## Zn-doped GaN
VASP (HSE06 on PBE+U geometries) results
log10 of the hole capture coefficient: -5.42 cm³/s
radiative electron capture coefficient: 0.838 10⁻¹³ cm³/s